First-principles data

| compound | symmetry | system | functional | IP [eV] |
|---|---|---|---|---|
| tetragonal CsLiTeO4 | I-4, no. 82 | (1 0 0) facet, t_film = 12.1 Å | DFT (PBE) | 6.7 |
| rhombohedral AlGaO3 | R3c, no. 161 | (11-20) facet, t_film = 9.8 Å | WC | 7.1 |